Simulation summary

Calculations on Ga3AlN4 in Pm with DFT-PBEsol yield a bulk modulus of 192 GPa.

With DFT-PBE, we obtain for Pt6PbSb in P4/mmm (uniaxial [110] strain of -0.75%) (remark: doubtful) a density of states within about 0.2 eV of the Fermi level of 0.522 states/eV per atom.

Calculations on alpha-Ge3N4 with DFT (LDA) yield a calculated band gap of 2.47 eV.

Calculations on Sc3In2N5 in I4/mmm (biaxially strained by +2% in the (001) plane) with MACE-MPA-0+D3(BJ) (machine-learned potential) yield an energy relative to the unstrained cell of 10.73 meV/atom and a mean in-plane stress, positive in tension of 6.964 GPa.

With optB88-vdW, we obtain for Cd4SSe2Te in Pmm2 (uniaxial [010] strain of +1%) a volume of 30.3 Å³/atom.

Calculations on PtPd3SiGe3 in Pm with DFT-PBE yield a mean distance from the Pd site to its 10 nearest neighbours of 2.745 Å.

With HSE06@PBE, we obtain for GeF4 in I4/mmm (at 2 GPa) a calculated smallest direct gap of 6.421 eV.

With DFT-PBEsol, we obtain for PbSi4C3Ge2 in I-4m2 a volume of 15.6 Å³/atom.